Simulation summary

According to LAK, an Au-on-Rh substitution (Au_{Rh}) (site 1 of 3) in Y2Rh4AlGe3 (space group P-4m2, No. 115) (25% Au) has a mean density of states in a window of roughly ±0.4 eV centred on E_F of 0.587 states/eV per atom.
At the LDA level, Ga4AlAsSb4 (space group R3m, No. 160) shows a mean density of states in a window of roughly ±0.4 eV centred on E_F of 0.053 states/eV per atom.
According to LDA, MgFe2 (space group Fd-3m, No. 227) has a mean density of states in a window of roughly ±0.4 eV centred on E_F of 1.017 states/eV per atom, a spin polarization P close to the Fermi level of -17.18 % and a maximum local spin moment of 1.538 Bohr magnetons.
According to DD-RSH-CAM, a Pb-on-Bi substitution (Pb_{Bi}) in UBi2O6 (space group P-3m1, No. 164) (1 in 8) has a calculated energy of the lowest unoccupied state relative to the highest occupied state of 1.457 eV, a net spin magnetic moment per cell of 1 Bohr magnetons and a maximum local spin moment of 0.315 Bohr magnetons.
According to r2SCAN, the neutral Pb vacancy (V_{Pb}) in YbCuPbSe3 (space group Cmcm, No. 63) (36-atom cell, from the pure elements) has a ΔE_f of 2.09 eV.
At the r2SCAN+rVV10 level, a neutral Si-on-Sc antisite (Si_{Sc}) in V-phase Sc2AlSi2 (30-atom cell, from the pure elements) shows a ΔE_f of 4.06 eV.
According to r2SCAN, Au substituting for Ir (10-fold site) in ZrIrSn (space group P-62c) (1 in 12) has an a of 7.330 angstrom, a length of lattice vector c of 7.484 angstrom, a mean distance between the dopant and its 10 nearest neighbours of 2.963 angstrom and a relative change in volume per atom of 0.716 %.
According to r2SCAN, a neutral Ir vacancy in IrCoNi2Al4 (space group R-3m) (32-atom cell, from the pure elements) has a ΔE_f of 1.68 eV.
At the MACE-MPA-0 (machine-learned potential) level, a Li-on-Ag substitution (Li_{Ag}) (site 2 of 2) in KAgCdSe2 (space group P-1, No. 2) (1 in 6) shows a ΔE_sub of -1.33 eV.
According to v2-sregTM, the neutral B vacancy (V_{B}) (site 1 of 2) in CaCr2B6 (space group Immm, No. 71) (27-atom cell) has a mean density of states in a window of roughly ±0.4 eV centred on E_F of 0.410 states/eV per atom.
At the r2SCAN level, Se substituting for Te in Sc6CrTe2 (space group P-62m) (1 in 6) shows a mean density of states in a window of roughly ±0.4 eV centred on E_F of 0.730 states/eV per atom.
At the r2SCAN level, YWN2 (space group Pnma, No. 62) shows an a of 5.715 angstrom, a b-axis length of 3.192 angstrom and a length of lattice vector c of 10.50 angstrom.
According to PBEsol, BaLaAu2Sn2 (space group P-3m1, No. 164) has a volume of 27.6 A^3/atom.
According to PBEsol, Sc substituting for W in WO2 (space group Fm-3m) (1 in 8) has a ΔE_sub of -6.73 eV.
At the r2SCAN level, vanadium(III) oxyfluoride (space group Pnma, No. 62) shows a maximum local spin moment of 1.701 Bohr magnetons.
At the r2SCAN level, La8As3PSe4 (space group C2, No. 5) shows an enthalpy of formation of -2.11 eV atom⁻¹.
According to r2SCAN, a W-on-Cu substitution (W_{Cu}) in chalcostibite copper antimony disulphide (space group Pnma, No. 62) (1 in 8) has a ΔE_sub of 2.52 eV.
According to r2SCAN, a Sb-on-Si substitution (Sb_{Si}) in dimagnesium silicate (space group Cmc2_1, No. 36) (1 in 6) has an a of 2.840 angstrom, a b-axis length of 9.520 angstrom, a length of lattice vector c of 9.452 angstrom, a mean distance between the dopant and its 6 nearest neighbours of 2.089 angstrom and a relative change in volume per atom of 5.241 %.
According to LDA, the (100) facet of In5N2P2Sb (space group I-4m2, No. 119) (3.9 Å film) (remark: doubtful: the gap is so narrow that the bands may be crossed or inverted) has a calculated electronic band gap of 0.14 eV.
According to GW (G0W0 from r2SCAN), Zn substituting for Li in RbLiMoO4 (space group Cc) (1 in 4) has a calculated largest eigenvalue gap in the neighborhood of the Fermi level of 3.970 eV and a calculated energy of the lowest unoccupied state relative to the highest occupied state of 2.207 eV.
According to HISS, the (100) surface of Y2ScRh3 (space group Cmmm) (9.4 Å film) (remark: doubtful) has a mean density of states in a window of roughly ±0.2 eV centred on E_F of 0.479 states/eV per atom.
According to r2SCAN, CrPd4Au4 (space group I4/mmm, No. 139) (remark: not the ground state) has a total magnetic moment per atom of 0.44 Bohr magnetons per atom.
According to PET-MAD-S 1.6 (machine-learned potential), Mg substituting for Cu in Sr2CuO3 (space group Immm) (1 in 5) has a ΔE_sub of -2.69 eV.
At the r2SCAN level, Zr substituting for Ti in beta-Al2TiO5 (space group Cmcm) (1 in 6) shows an a of 3.594 angstrom, a b-axis length of 9.388 angstrom, a length of lattice vector c of 9.785 angstrom, a mean distance between the dopant and its 6 nearest neighbours of 2.075 angstrom and a relative change in volume per atom of 1.679 %.
At the HSE06 level, the (11-20) facet of VMo2CrN4 (space group P-6m2, No. 187) (6.9 Å film) shows a mean density of states in a window of roughly ±0.2 eV centred on E_F of 0.352 states/eV per atom.
At the r2SCAN+rVV10 level, the (101) surface of La2Sc4Ge3O2 (space group I4/mmm) (12.6 Å film) shows a surface formation energy of 1.39 J/m^2.
According to r2SCAN, Ca2Mg6Y (space group P6/mmm) has a volume of 28.0 A^3/atom.
According to MVS, a neutral Pt self-interstitial (Pt_{i}) in Hf2PtAl2 (space group P4/mbm, No. 127) (40-atom cell) has a mean density of states in a window of roughly ±0.4 eV centred on E_F of 0.270 states/eV per atom.
According to r2SCAN+D3(BJ), ErSCl (space group Pmmn, No. 59) has a total magnetic moment per atom of 1.00 Bohr magnetons per atom.
At the PBEsol level, SrCo4Ge6 (space group I-42m, No. 121) shows a mean density of states in a window of roughly ±0.4 eV centred on E_F of 0.434 states/eV per atom, a Voigt–Reuss–Hill shear modulus of 70.54 GPa, a Hill Young's modulus E_H of 179.8 GPa, an elastic constant C11 of 254.2 GPa, an elastic constant C12 of 52.03 GPa and an elastic constant C13 of 77.66 GPa.
According to HSE06, the (110) surface of MgZrPtPd (space group F-43m) (6.9 Å film) has a calculated electronic band gap of 0.00 eV.
At the DD-r2SCANH level, the neutral Mg vacancy (V_{Mg}) in MgCdZn2O4 (space group Pmm2, No. 25) (32-atom cell) shows a calculated energy of the lowest unoccupied state relative to the highest occupied state of 1.268 eV, a net spin magnetic moment per cell of 2 Bohr magnetons and a maximum local spin moment of 0.747 Bohr magnetons.